Calculated properties

a free-standing (-111) film of 8 cation layers cut from monoclinic (P21/c) HfO2 (with 4 × (O replaced by 2 F) on each face per 44 Å² cell) was studied in r2SCAN+rVV10 (remark: not checked against measurements), where its surface stress σs parallel to the 6.69 Å side of the cell (+ tensile, − compressive) equals 0.03 N/m, its surface stress σs perpendicular to the 6.69 Å cell vector (negative if compressive) equals -1.01 N/m and its magnitude of the surface shear stress along the 6.69 Å cell edge equals 0.70 N/m.